{"formula": "CuPt-ordered Ga2PAs", "sg": "R3m", "case": "-2% uniaxial strain along [11-20]", "xc": "PBE0@PBE", "calculated minimum direct band gap [eV]": 2.097, "experiment": "GaP0.5As0.5 (alloy, F-43m): smallest direct gap = 2.04 eV (polycrystal, 1e+17 carriers per cm³, 300 K, electroreflectance)"}